DFT results

| Crystal | Space group | Theory | Result |
|---|---|---|---|
| monoclinic C13H8Cu2N2O5 | C2/c | r²SCAN with spin–orbit coupling | spin splitting of the valence band 0.00 meV; spin-splitting parameter α of the valence band 0.00 eV Å; spin-splitting energy ΔE (CB) 0.00 meV; conduction-band spin-splitting coefficient α 0.00 eV Å |
| trigonal Ca2MgZn6 | P-3m1 | r2SCAN | interband contribution to ε2 at 0.5 eV 146; interband contribution to ε2 at 0.75 eV 99; interband contribution to ε2 at 1 eV 57; interband contribution to ε2 at 1.25 eV 34; interband contribution to ε2 at 1.5 eV 20; interband contribution to ε2 at 2 eV 9.6 |
| monoclinic TiMn3P2 | C2/m | r2SCAN | μ_0M_s 0.45 T; spin polarization at EF 31 % |
| orthorhombic Rh2Pd3Pt3 | Pmmm | r2SCAN | formation energy from the elements 0.0 eV/atom |
| hexagonal Mg2RhIn | P63/mmc | r2SCAN | elastic stiffness constant C11 143 GPa; elastic stiffness constant C12 97.3 GPa; elastic stiffness constant C13 41.1 GPa; elastic stiffness constant C33 125 GPa; elastic stiffness constant C44 18.5 GPa |
| KLiScBr5 | C2/c | r²SCAN+rVV10 | average atomic basin volume of potassium from Bader analysis 22.9 Å3; average atomic basin volume of lithium from Bader analysis 3.8 Å3; average atomic basin volume of scandium from Bader analysis 10.4 Å3; average atomic basin volume of bromine from Bader analysis 40.9 Å3 |
| rhombohedral Cs4BaF6 | R-3c | HSE06 | calculated Eg 7.5 eV |
| tetragonal SrZnGe3 | I4mm | r2SCAN | bulk modulus B0 61 GPa |
| rhombohedral Tl3Sc3US8 | R-3m | r²SCAN+rVV10 | nearest-neighbour bond length d(Sc–S) 2.60 Å; nearest-neighbour bond length d(U–S) 2.69 Å; nearest-neighbour bond length d(Tl–S) 3.20 Å |
| CaRuPtGe2 | I-4m2 | r2SCAN | formation energy from the elements -0.7 eV/atom |
| tetragonal CaPdAu6 | P4/mmm | r2SCAN | mean atomic volume 18 Å^3/atom |
| C8H8CdN4S2 | C2/c | r²SCAN+rVV10 | in-plane electron effective mass 1.2 m0; density-of-states mass of conduction electrons 1.6 m0; Nc at 300 K 5.1e+19 cm^-3; energy separation between the two lowest conduction bands 0.11 eV; hole eff. mass 3.0 m0; intralayer hole effective mass 2.2 m0 |
| SrScIn | P63/mmc | r2SCAN | interband contribution to ε2 at 0.5 eV 22; interband contribution to ε2 at 0.75 eV 36; interband contribution to ε2 at 1 eV 37; interband contribution to ε2 at 1.25 eV 41; interband contribution to ε2 at 1.5 eV 25; interband contribution to ε2 at 2 eV 14 |
| orthorhombic Ta6Mo5Co | Immm | r2SCAN | (ρλ)_max (worst transport axis) 15.6 ×10⁻¹⁶ Ω m² |
| cubic InAl3P4 | P-43m | GW (G0W0@r²SCAN) | calculated smallest valence-to-conduction band separation at the same k-point 2.68 eV; Z_VBM 0.77; quasiparticle weight at the conduction band minimum 0.80; calculated fundamental gap including spin–orbit effects 2.64 eV; calculated minimum direct band gap with spin-orbit coupling 2.64 eV |
| tetragonal La2ZrAg | P4/mmm | r2SCAN | formation energy from the elements 0.0 eV/atom |